Formula & System & Theory & Remark & Binding energy (positive if bound) relative to interstitial H 3.9 Å into the amorphous SiO2 (Fermi level at the CBM of GaN) [eV] \\
\hline
H-decorated V_O near the interface between SiO2 and the polar GaN surfaces & 5.8 Å into the amorphous SiO2 from interface 1, the Ga face, (0001), of GaN against SiO2 & DFT-r2SCAN & one site in one model; not checked against measurements & 0.64 \\